Calculated properties

| Compound | Case | Functional | Remark | Segregation energy of the most favorable segregation site, with respect to an interstitial site in bulk Al$_{3}$Sc (negative for binding) [eV] |
|---|---|---|---|---|
| interstitial N solute at the [001] Σ5 (210) symmetric tilt grain boundary in L1₂-structured Al$_{3}$Sc | 1 solute atom per 1.12 nm² | PBEsol | not checked against measurements | -0.64 |